Sn$_3$CaGeO$_9$ in C2 / DFT (r2SCAN) / energy of formation -1.91 eV per atom
ErFe2Si2 in I4/mmm / hybrid DFT (HSE06) / theoretical band gap 0.00 eV
Ta4Ru in I4/m, (100) surface, 3.6 Å film / mBEEF (remark: doubtful: it includes the strain energy of another functional's geometry) / surface energy 2.87 J/m²
MgI$_2$ in R-3m, 2D sheet, 3-layer / MS1 / mean electron mass 0.40 electron masses
Sn$_4$PtIr in P4/mmm, (101) facet, film thickness 11.1 Å / SCAN+rVV10 / theoretical band gap 0.00 eV
Ca5MnP4 in Cm, (010) surface, 6.1 Å film / r2SCAN+rVV10 (remark: not the ground state) / net moment 0.50 μB per atom
MgYAuCu in F-43m / SevenNet-0 (machine-learned potential) / energy of formation -0.49 eV per atom
Pt$_2$La$_7$Te$_2$ in Imm2 / HISS / density of states within about 0.4 eV of the Fermi level 0.769 states/eV per atom